Crystal, Space group, Method, Volume [Å^3/atom]
rhombohedral FeCrO3, "R3c, No. 161", PBE+U, 10.2
rhombohedral NiTi(BO3)2, "R-3, No. 148", r2SCAN+U, 9.0
cubic Nd3Cu3Bi4, "I-43d, No. 220", DFT-PBE, 25.0
tetragonal NaTe, "P42/mcm, No. 132", DFT (r2SCAN), 33.9